Calculations on an In atom (bonded to 5 O at 2.12 to 2.34 Å) in amorphous In-Zn oxide (In:Zn = 1:2) (defect-free, quenched sample 7) with LAK on r2SCAN geometries (remark: such values missed their lab check, which had only other elements; a learned potential made the glass) yield a quadrupole coupling C_Q of ¹¹⁵In of 238 MHz.

With r²SCAN, we obtain for an In atom (bonded to 6 O; 3.30 Å from the defect) at an O vacancy holding one H (charge +1; as H on metal; the missing O was bonded to 4 In; nearest metals In at 2.3 Å, In at 2.4 Å, In at 2.5 Å, In at 2.5 Å and In at 3.0 Å) in amorphous In2O3 (remark: such values missed their lab check, which had only other elements; a learned potential made the glass) a quadrupole coupling C_Q of ¹¹⁵In of -313 MHz and a field-gradient asymmetry η of 0.28.

With LAK on r2SCAN geometries, we obtain for an In atom (bonded to 5 O at 2.05 to 2.18 Å) in amorphous In-Ga-Zn-O (In:Ga:Zn = 3:2:1) (quenched, defect-free, sample ID 6) (remark: such values missed their lab check, which had only other elements; a learned potential made the glass) a quadrupole coupling C_Q of ¹¹⁵In of 144 MHz.

Calculations on an In atom (bonded to 6 O; 3.25 Å from the defect) at interstitial H (charge -1; as a hydroxyl; nearest metals In at 2.4 Å, In at 2.5 Å, In at 2.7 Å, In at 2.9 Å and Ga at 3.2 Å) in amorphous In-Ga-Zn-O (In:Ga:Zn = 10:1:1) with r²SCAN (remark: such values missed their lab check, which had only other elements; a learned potential made the glass; it may ionize in a larger cell; metals trap two of the electrons, and in HSE06 such forms are almost never as stable as charge +1; includes a lasting rearrangement of the glass) yield a quadrupole coupling C_Q of ¹¹⁵In of 180 MHz and a field-gradient asymmetry η of 0.80.